Calculations on rhombohedral AuSiP [R3m] with r2SCAN+rVV10 yield a formation energy per atom of -0.21 eV per atom.
With r2SCAN+rVV10, we obtain for the (210) surface of orthorhombic ZnSiN2 [Pna21] a surface energy of 2.48 J m⁻².